With r²SCAN, we obtain for Hf4NiRu3 (Pmmm) a resistivity times mean free path along worst axis of 37.3 ×10⁻¹⁶ Ω m².

Calculations on VRuIr2 (P4/mmm) with r²SCAN yield a resistivity times mean free path along worst axis of 7.95 ×10⁻¹⁶ Ω m².

With r²SCAN, we obtain for ErNi10Si2 (P4/nmm) a resistivity times mean free path along worst axis of 16.9 ×10⁻¹⁶ Ω m² and a spin polarisation of current of 27 %.

With r²SCAN, we obtain for ordered LaGe1.5Si0.5 (Imm2) a resistivity times mean free path along worst axis of 19.0 ×10⁻¹⁶ Ω m².

Calculations on CaRu2GeN (Cmcm) with r²SCAN yield a resistivity times mean free path along worst axis of 18.6 ×10⁻¹⁶ Ω m².

Calculations on TiPdIn (Cmcm) with r²SCAN yield a resistivity times mean free path along worst axis of 30.1 ×10⁻¹⁶ Ω m².

With r²SCAN, we obtain for Sc6Te3SeS2 (C2/m) a resistivity times mean free path along worst axis of 129 ×10⁻¹⁶ Ω m².

With r²SCAN, we obtain for Y2OsB6 (Pbam) a resistivity times mean free path along worst axis of 126 ×10⁻¹⁶ Ω m².

Calculations on Ba2Mg5Zn4 (C2/m) with r²SCAN yield a resistivity times mean free path along worst axis of 30.1 ×10⁻¹⁶ Ω m².

Calculations on Ni15Cu4Zn (P4/mmm) with r²SCAN yield a resistivity times mean free path along worst axis of 8.97 ×10⁻¹⁶ Ω m² and a spin polarisation of current of 33 %.

Calculations on Y2RhAuC (P4/mmm) with r²SCAN yield a resistivity times mean free path along worst axis of 23.1 ×10⁻¹⁶ Ω m².

With r²SCAN, we obtain for La5Mg2In (I4/mmm) a resistivity times mean free path along worst axis of 23.9 ×10⁻¹⁶ Ω m².

With r²SCAN, we obtain for Fe2IrPt2 (Immm) a resistivity times mean free path along worst axis of 52.9 ×10⁻¹⁶ Ω m².

With r²SCAN, we obtain for Ta3Rh2Ir (P4/mmm) a resistivity times mean free path along worst axis of 7.44 ×10⁻¹⁶ Ω m².

With r²SCAN, we obtain for Ti4FeCo (P4/mmm) a resistivity times mean free path along worst axis of 14.5 ×10⁻¹⁶ Ω m² and a spin polarisation of current of 10 %.

With r²SCAN, we obtain for Au3InGa7 (R-3c) a resistivity times mean free path along worst axis of 15.4 ×10⁻¹⁶ Ω m².